Computed values

With r²SCAN, we obtain for glaserite-type K$_3$NaSe$_2$O$_8$ in P$\bar{3}$m1 a shear modulus of 20.8 GPa, a Young's modulus of 52.0 GPa, a Poisson ratio of 0.25, a density of 3.20 g/cm³, a hydrostatic bulk modulus of 34.2 GPa and a universal anisotropy index of 0.36.